First-principles data

r2SCAN on HSE06 geometries run on beta-silicon nitride, titanium at an interstitial site, charge +2, spin 1, about S6 symmetry, nucleus: Si with 4 N at 1.70 to 1.77 Å, 2.84 Å from the atom with the most spin, mean of 6 alike finished: net spin within the atom's Voronoi cell = 0.013 electrons
r2SCAN on HSE06 geometries run on 4H-silicon carbide, native carbon interstitial next to nitrogen at an interstitial site, 4H polytype, charge 0, spin 1/2, about C1 symmetry, nucleus: N with 1 C at 1.43 Å and 2 Si at 1.65 to 1.72 Å, part of the defect, 2.22 Å from the atom with the most spin (remark: this charge is never the stable one) finished: net spin within the atom's Voronoi cell = 0.011 electrons
DD-PBE0 on HSE06 geometries run on monoclinic hafnium oxide (P2_1/c), manganese substitutional on hafnium, charge -2, spin 5/2, about C1 symmetry, nucleus: Hf with 7 O at 1.96 to 2.28 Å, 3.83 Å from the atom with the most spin finished: net spin within the atom's Voronoi cell = 0.009 electrons
DD-PBE0 on HSE06 geometries run on c-silicon, germanium substitutional next to a native silicon interstitial, charge +1, spin 1/2, about Cs symmetry, nucleus: Si with 4 Si at 2.35 to 2.46 Å and 1 Ge at 2.43 Å, 2.42 Å from the atom with the most spin (remark: this charge is never the stable one) finished: net spin within the atom's Voronoi cell = 0.037 electrons